Computed values

Within DFT-HSE06, P replacing N (P_N) in Ga7N3As4 [R3] (sublattice concentration 1/6) is found to have a ΔE_sub of -0.59 eV.
Within r2SCAN+SOC, Hf replacing Ti (Hf_Ti) in TiW7 [P4/mmm] (sublattice concentration 1/4) is found to have a ΔE_sub of 0.61 eV.
Within DFT-PBEsol, P replacing Si (P_Si) (next to 2 Ge and 2 Si) in GeSi2 [P2/m] (sublattice concentration 1/16) is found to have a ΔE_sub of 0.23 eV.
Within GAM, Ca replacing Ba (Ca_Ba) (14-fold site) in Ba5Ag3 [P6_3/mcm] (sublattice concentration 1/20) (remark: doubtful: it includes the strain energy of another functional's geometry) is found to have a ΔE_sub of -0.09 eV.
Co replacing Sc (Co_Sc) in rock-salt scandium monoselenide (sublattice concentration 1/16) was studied in DFT-r2SCAN (remark: doubtful), where its ΔE_sub equals 1.73 eV.
In replacing Al (In_Al) in CuGa4Al [I4/mcm] (sublattice concentration 1/4) was studied in DFT-r2SCAN, where its ΔE_sub equals 0.47 eV.
Within HSE06+D3(BJ), Be replacing Se (Be_Se) (site 2 of 2) in epsilon-indium monoselenide (sublattice concentration 1/16) (remark: doubtful: it includes the strain energy of another functional's geometry) is found to have a ΔE_sub of 4.77 eV.
Within DFT-PBEsol, Sb substituting for In in CsCl-type RhIn [Pm-3m] (1 in 16) is found to have a ΔE_sub of 0.73 eV.
Within N12, Zr replacing Nb (Zr_Nb) (site 1 of 5) in Nb14ZnSn [P4/mmm] (sublattice concentration 1/28) (remark: doubtful: it includes the strain energy of another functional's geometry) is found to have a ΔE_sub of 0.57 eV.
Ge replacing Si (Ge_Si) (4-fold site) in La2Pt4InSi3 [C222] (sublattice concentration 1/9) was studied in vdW-DF (remark: doubtful: it includes the strain energy of another functional's geometry), where its ΔE_sub equals -0.12 eV.
Within SevenNet-l3i5 (machine-learned potential), Al substituting for Ni (next to 5 Ge, 3 Ni, 1 Pd and 1 Si) in Pd4Ni4Ge5Si3 [Pm] (1 in 8) is found to have a ΔE_sub of 0.96 eV.
Pt substituting for Cu in TiCu2Ga [Fm-3m] (1 in 16) was studied in DFT-HSE06 (remark: doubtful: it includes the strain energy of another functional's geometry), where its ΔE_sub equals -1.77 eV.
Sn replacing As (Sn_As) in In6P5As [Pm] (sublattice concentration 1/4) was studied in r2SCAN+SOC (remark: doubtful: it includes the strain energy of another functional's geometry), where its ΔE_sub equals 1.94 eV.
Rh replacing Co (Rh_Co) in Ir2CoPt [P4mm] (sublattice concentration 1/8) was studied in SevenNet-l3i5 (machine-learned potential), where its ΔE_sub equals 0.10 eV.
Within DFT-r2SCAN, Ge substituting for Ga in In2GaP3 [Pmn21] (1 in 4) (remark: doubtful) is found to have a ΔE_sub of 1.62 eV.
S replacing P (S_P) (3-fold site) in Y2Ni12P7 [P-6] (sublattice concentration 1/14) was studied in DFT-HSE06 (remark: doubtful: it includes the strain energy of another functional's geometry), where its ΔE_sub equals 0.61 eV.
As replacing N (As_N) (site 2 of 2) in Hf8CN4 [R-3m] (sublattice concentration 1/8) was studied in OFR2 (remark: doubtful: it includes the strain energy of another functional's geometry), where its ΔE_sub equals 4.47 eV.
Within DFT-r2SCAN, Ag replacing Au (Ag_Au) in LaAu2Ge2 [I4/mmm] (sublattice concentration 1/10) is found to have a ΔE_sub of 0.26 eV.
Al replacing Si (Al_Si) (next to 1 Ge, 4 Mo, 4 Si and 1 W) in W2MoGe3Si3 [Fmm2] (sublattice concentration 1/12) was studied in r2SCAN+SOC (remark: doubtful: it includes the strain energy of another functional's geometry), where its ΔE_sub equals -0.01 eV.
Within DFT-PBEsol, W replacing Si (W_Si) in tantalum disilicide [P3_212] (sublattice concentration 1/18) is found to have a ΔE_sub of 2.65 eV.
S replacing As (S_As) (site 4 of 4) in Ga5Al2As4Sb3 [Cm] (sublattice concentration 1/12) was studied in DFT-HSE06 (remark: doubtful), where its ΔE_sub equals 0.54 eV.
Ge replacing Al (Ge_Al) in Sc2VAlO6 [R3] (sublattice concentration 1/4) was studied in optPBE-vdW (remark: doubtful: it includes the strain energy of another functional's geometry), where its ΔE_sub equals 4.71 eV.
Ge replacing Ni (Ge_Ni) in HfNi2Si2 [I4/mmm] (sublattice concentration 1/10) was studied in DFT-HSE06, where its ΔE_sub equals 2.16 eV.
Cd replacing Al (Cd_Al) (site 2 of 2) in InGaAlSb3 [Pm] (sublattice concentration 1/4) was studied in r2SCAN+rVV10, where its ΔE_sub equals 0.70 eV.
Zr replacing Ca (Zr_Ca) in CaFePN [P4/nmm] (sublattice concentration 1/8) was studied in optB88-vdW (remark: doubtful: it includes the strain energy of another functional's geometry), where its ΔE_sub equals 0.26 eV.
Within SevenNet-l3i5+D3(BJ) (machine-learned potential), Nb replacing Hf (Nb_Hf) (site 1 of 2) in Hf2Ti2S5Se3 [P3m1] (sublattice concentration 1/8) is found to have a ΔE_sub of 1.62 eV.
Within MS-PBEl, Ga replacing Al (Ga_Al) in V2Ir3Al [P4/mmm] (sublattice concentration 1/4) (remark: doubtful: it includes the strain energy of another functional's geometry) is found to have a ΔE_sub of 0.96 eV.
Within r2SCAN+D3(BJ)-ATM, Pt replacing Rh (Pt_Rh) (site 3 of 3) in LaRh3 [C2/m] (sublattice concentration 1/27) is found to have a ΔE_sub of -0.83 eV.
Cd replacing Al (Cd_Al) in AlBNP [R3m] (sublattice concentration 1/13) was studied in r2SCAN+rVV10, where its ΔE_sub equals 3.15 eV.
Within DFT-PBEsol, Cd substituting for Ag (site 7 of 8) in AuAg8In3 [P3m1] (1 in 32) (remark: doubtful) is found to have a ΔE_sub of -0.08 eV.
Ag replacing Hg (Ag_Hg) (site 1 of 2) in CuHg2BS4 [I-4] (sublattice concentration 1/8) was studied in PET-MAD-S 1.6+D3(BJ) (machine-learned potential), where its ΔE_sub equals 0.14 eV.
Within SG4, Y replacing Zr (Y_Zr) in HfZrTiPd4As4 [Pm] (sublattice concentration 1/4) (remark: doubtful: it includes the strain energy of another functional's geometry) is found to have a ΔE_sub of -0.10 eV.